1. Y3MgTl2 (P-3m1): DFT (LDA) longitudinal sound velocity vl (polycrystalline) 3.720 km/s, transverse wave speed cT in a polycrystalline solid 1.997 km/s, Debye temperature ΘD from the average sound velocity 226.7 K